DFT results

a-TiO2 (4.1 OH/nm²), reaction O-H* + Ru(cymene)(chd) → O-Ru(chd)(cymene·H)* (Ru(cymene)(chd) = (1,3-cyclohexadiene)(p-cymene)ruthenium), 1.46 nm² supercell | optB88-vdW//r2SCAN+rVV10 (remark: not checked against measurements; one patch of a glass that a learned potential made) | final-state energy with products adsorbed, relative to reactants at infinite separation -1.25 eV
OSG network (SiCOH) of composition Si22C22O33H66 with as many CH3 groups as silicon atoms, reaction Si-O + H2 → Si-H + H-O of one molecule with one Si-O bond, for one representative 1.64 Å Si–O bond, attacked Si coordinated by 2 O and 2 C, leaving O by 2 Si, Si–O–Si angle 149° | rev-vdW-DF2 on r2SCAN+rVV10 geometries (remark: the same calculation in r2SCAN+rVV10 missed its lab check on reaction energies; the glass is a bond-switching model) | energy change on reaction, starting from the free gas and the gas-free glass (negative when favoured) 1.15 eV
aminated m-HfO2(001) with 3.8 bridging NH2/nm² and 3.8 bridging OH/nm², reaction SiMe3(NMe2) → SiMe3* + NMe2* (SiMe3(NMe2) = (dimethylamino)trimethylsilane), 1.06 nm² supercell | rev-vdW-DF2//r2SCAN+rVV10 (remark: not checked against measurements; the slab has a lower form) | final-state energy with products adsorbed, relative to reactants at infinite separation 0.42 eV
clean (0001) facet of Ru, reaction CoCp(CO)2 → C7H4CoO2* + H* (by C-H scission; CoCp(CO)2 = dicarbonyl(cyclopentadienyl)cobalt) at a full inhibitor layer of (dimethylamino)trimethylsilane (bound by SiMe3(NMe2) → SiC5H14N* + ½ H2; 1.9 per nm²), 1.57 nm² supercell | r2SCAN+rVV10 (remark: not checked against measurements; the inhibitors move aside, over an unknown barrier) | final-state energy with products adsorbed, relative to reactants at infinite separation -2.04 eV
SiOₓ (amorphous, x = 1.75, cell formula Si40O70), reaction Si-O + NH3 → Si-NH2 + H-O of one molecule with one Si-O bond, attack on Si bonded to 3 O and 1 Si at one representative 1.63 Å bond, leaving O bonded to 2 Si, 144° bond angle at that O | rev-vdW-DF2 on r2SCAN+rVV10 geometries (remark: the same calculation in r2SCAN+rVV10 missed its lab check on reaction energies; the glass is a bond-switching model; other bonds change too) | energy change on reaction, starting from the free gas and the gas-free glass (negative when favoured) 1.20 eV
elementary step SiH2CH2CHCH2* → SiHCH2CHCH2* + H* at the Ni/Si-terminated (111) surface of NiSi | optB88-vdW//rev-vdW-DF2 (remark: not checked against measurements; the surface itself rearranges) | reaction energy for separately adsorbed reactants and products -0.53 eV
AlN(0001) with 75% of the surface Al atoms bearing NH2 and 25% bearing NH3, reaction N-H* + MoO2Br2 → N-MoOBr2(OH)*, 1.00 nm² supercell | r2SCAN+rVV10 (remark: not checked against measurements; other bonds change too; the polar slab has an unscreened field) | energy change from isolated reactants to adsorbed products, surface annealed -0.99 eV
the reaction C2H5* → CH3* + CH2* on Si-terminated hexagonal MoSi2(10-11) | optB88-vdW//rev-vdW-DF2 (remark: not checked against measurements) | reaction energy for separately adsorbed reactants and products -0.21 eV
reaction Al(N(CH3)2)(CH3)* → Al(CH3)* + N(CH3)2* on Mo(111) | optB88-vdW//rev-vdW-DF2 (remark: this method puts whole depositions too far uphill) | reaction energy for separately adsorbed reactants and products 0.13 eV
HfAl2O5 in non-crystalline form, reaction Al-O + NH3 → Al-NH2 + H-O of one molecule with one Al-O bond, for cleavage of one typical Al–O bond of length 1.79 Å, Al center bound to 4 O, departing O bound to 1 Al and 2 Hf, angles at O of 120° and 128° to the bond | rev-vdW-DF2 on r2SCAN+rVV10 geometries (remark: the same calculation in r2SCAN+rVV10 missed its lab check on reaction energies; a learned potential made the glass; other bonds change too; the search is unsure in glasses with a metal; the attacked bond doesn't fully break) | energy change on reaction, starting from the free gas and the gas-free glass (negative when favoured) 1.83 eV
the reaction CH3NCH2* → CH3NCH* + H* on Si-terminated TaSi2(10-12) | optB88-vdW//rev-vdW-DF2 (remark: not checked against measurements) | reaction energy for separately adsorbed reactants and products 0.11 eV
the reaction Pt(CH3)* → Pt(CH2)* + H* on Si-terminated PtSi(011) (axes b < a < c) | rev-vdW-DF2 (remark: this method puts whole depositions too far uphill) | reaction energy for separately adsorbed reactants and products 0.05 eV
loss of one H atom from adsorbed CH3C(C)CH2 to the Ir(111) surface, leaving CH3C(C)CH* and H* | RPBE//rev-vdW-DF2 (remark: not checked against measurements) | reaction energy for separately adsorbed reactants and products 0.13 eV
Al(acac)(CH3)* → Al(CH3)* + acac* on the Al/Ir-terminated IrAl(110) surface, acac: acetylacetonate | optB88-vdW//rev-vdW-DF2 (remark: this method puts whole depositions too far uphill) | reaction energy for separately adsorbed reactants and products 0.92 eV
(001)-(2×1) surface of Si, clean away from the reaction site, reaction CH2* → CH* + H* (decomposition of an adsorbed fragment; the group's H moves to a surface Si atom that is bonded to its site) bridging neighbouring atoms of two dimers in one row (Si and Si), 2.36 nm² surface cell | HSE06-D3(BJ)//r2SCAN+rVV10 (remark: not checked against measurements) | ΔE_r (product at best site found) -0.13 eV
the reaction CH3C* → CH2C* + H* on Si/Ti-terminated Ti5Si3(0001) | rev-vdW-DF2 (remark: not checked against measurements; the program warned about an electronic state) | reaction energy for separately adsorbed reactants and products -0.75 eV
a-SiO2 (4.1 OH/nm²), reaction [C2H3O2]* + Ru(dmpd)2 → dmpd* + [C2H3O2]Ru(dmpd) (Ru(dmpd)2 = bis(2,4-dimethylpentadienyl)ruthenium) at a full inhibitor layer of acetic acid (bound by AcOH + OH* → C2H3O2* + H2O; 3.4 per nm²), 1.45 nm² supercell | HSE06-D3(BJ)//r2SCAN+rVV10 (remark: not checked against measurements; one patch of a glass that a learned potential made; the slab has a lower form) | reaction energy from the separated reactants to the separated products 1.64 eV
C2H4* → 2 CH2* on Si-terminated Mo5Si3(110) | rev-vdW-DF2 (remark: not checked against measurements) | reaction energy for separately adsorbed reactants and products 0.33 eV
loss of one H atom from adsorbed SiH3Cl to the Cu(111) surface, leaving SiH2Cl* and H* | RPBE//rev-vdW-DF2 (remark: not checked against measurements) | reaction energy for separately adsorbed reactants and products -0.45 eV
otherwise hydrogen-covered Si0.5Ge0.5(001)-(2×1) surface, epitaxially strained to the Si lattice parameter (−2.0%), reaction Cl* + H* → HCl(g) (recombinative desorption) at the two atoms of one dimer (Ge-Cl and Ge-H), 2.36 nm² surface cell | r2SCAN+rVV10 (remark: not checked against measurements; one random arrangement of the alloy) | energy change of reaction, final state = separated products 2.11 eV | ΔE(ads. products), pre-desorption reaction energy 1.81 eV | product desorption energy 0.29 eV
SiHF2_ads → SiHF_ads + F_ads on silicon-terminated Mo3Si(110) | optB88-vdW//rev-vdW-DF2 (remark: not checked against measurements) | reaction energy for separately adsorbed reactants and products 0.28 eV
the reaction SiHF2* → SiF2* + H* on Ni-terminated δ-Ni2Si(100) (axes b < a < c) | RPBE//rev-vdW-DF2 (remark: not checked against measurements) | reaction energy for separately adsorbed reactants and products 0.36 eV
surface reaction TiH(NH2)_ads → TiH_ads + NH2_ads at the N/Ti-terminated (100) surface of TiN | optB88-vdW//rev-vdW-DF2 (remark: this method puts whole depositions too far uphill) | reaction energy for separately adsorbed reactants and products 1.85 eV
surface reaction CH3NCH_ads → CH3N_ads + CH_ads at the Al/Co-terminated (110) surface of CoAl | rev-vdW-DF2 (remark: not checked against measurements) | reaction energy for separately adsorbed reactants and products -0.17 eV